Task: estimate the r2SCAN+rVV10 result for ZrGe3 (space group Cmcm).
Answer: calculated band gap 0.00 eV